DFT results

BaCaZn in P4/mmm, (1 1 0) surface plane, 5.5 Å thin film by r2SCAN+SOC (remark: doubtful: it includes the strain energy of another functional's geometry) => surface energy per unit area 0.44 J/m^2
Ca4PtAu in C2/c, (0 0 1) surface plane, 5.5 Å thin film by HSE06 hybrid DFT (remark: doubtful: it includes the strain energy of another functional's geometry) => surface energy per unit area 0.62 J/m^2
PbTi2O5 in Pmmn, (100) surface, 5.6 Å film by DFT (PBEsol) => surface energy per unit area 0.81 J/m^2
Pd5Au4Ag2 in P-1, (010) surface, 4.8 Å film by HSE06 hybrid DFT (remark: doubtful: it includes the strain energy of another functional's geometry) => surface energy per unit area 1.30 J/m^2
AuIn2Sn2Sb in R-3m, (10-10) surface plane, 9.2 Å thin film by PET-OMAD-S (machine-learned potential) => surface energy per unit area 0.40 J/m^2
Zn6S5Se in P31m, (10-10) surface plane, 11.4 Å thin film by Stillinger-Weber (force field) => surface energy per unit area 1.16 J/m^2
Eu2PI in R-3m, (11-20) surface, 4.3 Å film by r2SCAN meta-GGA => surface energy per unit area 0.65 J/m^2
CaPtSiGe2 in I4mm, (1 0 0) surface plane, 17.4 Å thin film by DFT-LDA (remark: doubtful: it includes the strain energy of another functional's geometry) => surface energy per unit area 1.03 J/m^2
NbWSi2C4 in P3m1, (11-20) surface plane, 6.3 Å thin film by r2SCAN meta-GGA => surface energy per unit area 1.96 J/m^2
LaY5As6 in C2/m, (010) surface, 6.2 Å film by DFT (PBEsol) => surface energy per unit area 1.55 J/m^2
KAgF3 in Pnma, (1 0 0) surface plane, 12.3 Å thin film by r2SCAN meta-GGA => surface energy per unit area 0.31 J/m^2
Ca3CuN2O in P4/mmm, (1 1 0) surface plane, 12.3 Å thin film by MACE-MPA-0 (machine-learned potential) => surface energy per unit area 0.61 J/m^2
Ta4C2N in R-3m, (11-20) surface, 6.2 Å film by MACE-MPA-0 (machine-learned potential) => surface energy per unit area 2.64 J/m^2
LaPdCuSn2 in P21/m, (0 1 0) surface plane, 8.9 Å thin film by PET-OMat-S (machine-learned potential) => surface energy per unit area 0.87 J/m^2
Fe3Pt4Ni2 in C2/m, (0 0 1) surface plane, 7.6 Å thin film by r2SCAN+rVV10 (remark: doubtful: it includes the strain energy of another functional's geometry) => surface energy per unit area 2.48 J/m^2
BaBi2O6 in P-31m, (11-20) surface plane, 5.6 Å thin film by DFT-LDA => surface energy per unit area 0.99 J/m^2
InAlSb2 in P-4m2, (1 0 0) surface plane, 20.2 Å thin film by SOGGA (remark: doubtful: it includes the strain energy of another functional's geometry) => surface energy per unit area 0.54 J/m^2
Pb3Zn2S2Te3 in Cm, (0 1 0) surface plane, 6.1 Å thin film by HSE06 hybrid DFT => surface energy per unit area 0.35 J/m^2
LiAlSe2 in Pna21, (0 1 0) surface plane, 8.3 Å thin film by DFT (PBEsol) => surface energy per unit area 0.49 J/m^2
YPd2Ga in Pnma, (1 0 0) surface plane, 3.6 Å thin film by HSE06 hybrid DFT (remark: doubtful: it includes the strain energy of another functional's geometry) => surface energy per unit area 1.34 J/m^2
Cd4ZnS4Se in R3m, (11-20) surface plane, 8.2 Å thin film by PET-MAD-S 1.6 (machine-learned potential) => surface energy per unit area 0.44 J/m^2
FeGaAl in I4mm, (110) surface, 10.7 Å film by DFT-LDA (remark: doubtful: it includes the strain energy of another functional's geometry) => surface energy per unit area 2.17 J/m^2
Cs2TlMnCl6 in Fm-3m, (110) surface, 14.9 Å film by r2SCAN meta-GGA => surface energy per unit area 0.18 J/m^2
Ca4La2As3O2 in I4/mmm, (1 0 1) surface plane, 13.3 Å thin film by HSE06 hybrid DFT (remark: doubtful: it includes the strain energy of another functional's geometry) => surface energy per unit area 0.76 J/m^2